Simulation summary

PET-MAD-S 1.6 (machine-learned potential) predicts that InGa$_{2}$B$_{2}$Bi$_{5}$ (space group R3m, no. 160) (remark: without LO-TO splitting) has a highest-frequency Γ mode without LO–TO splitting of 458 cm^-1.

rMS-RPBEl gives Pt3CuAl2 (space group P3m1) (+1.2% biaxial strain in the (0001) plane) a theoretical E$_{g}$ of 0.00 eV.

HSE06 gives the cesium potassium hydride CsK$_{4}$H$_{5}$ (space group C2/m, no. 12) a theoretical direct gap E$_{g}$,dir of 3.994 eV.

PET-OMat-S (machine-learned potential) predicts that Cd3Hg3Se5Te (space group P3m1) (-1% biaxial strain in the (10-10) plane) has an energy difference ΔE with respect to the unstrained lattice of 1.160 meV per atom and an average in-plane stress (σ$_{xx}$ + σ$_{yy}$)/2 (tensile > 0) of -0.613 GPa.

HSE06 gives intermetallic TaNiCu$_{2}$ (space group P4mm, no. 99) a wavenumber of the lowest-lying optical phonon at the Brillouin zone centre (negative if imaginary) of 121.8 cm^-1.

PBEsol gives intermetallic HfPd$_{6}$Zn (space group P4/mmm, no. 123) (+1.5% biaxial strain in the (001) plane, other dimensions held) a density of electronic states g(E) within roughly 0.2 eV on either side of the Fermi level of 0.834 states/eV per atom, an energy difference ΔE with respect to the unstrained lattice of 8.099 meV per atom and an average in-plane stress (σ$_{xx}$ + σ$_{yy}$)/2 (tensile > 0) of 5.535 GPa.

r²SCAN+rVV10 predicts that Ag2Cu2TiTe4 (space group I-42m) (-0.75% biaxial strain in the (001) plane) has an energy difference ΔE with respect to the unstrained lattice of 0.584 meV per atom and an average in-plane stress (σ$_{xx}$ + σ$_{yy}$)/2 (tensile > 0) of -0.482 GPa.

r²SCAN+D3(BJ)-ATM predicts that ScGaSe2O6F2 (space group #6) has a mean electronic dielectric constant ε$_{∞}$ of 3.311 and a static refractive index n(0) averaged over directions of 1.820.